Simulation summary

Within r2SCAN meta-GGA, PtTiO4 (I4_1md, no. 109) is found to have a bulk elastic modulus of 247 GPa. Mg(BF4)F (C2/c) was studied in r2SCAN meta-GGA, where its conduction-band density-of-states effective mass equals 0.61 m₀, its NC (300 K) equals 1.2e+19 cm⁻³, its energy separation to the next conduction band equals 3.34 eV, its hole effective mass mh* equals 41 m₀, its m*_DOS,h equals 32 m₀ and its NV (300 K) equals 4.5e+21 cm⁻³.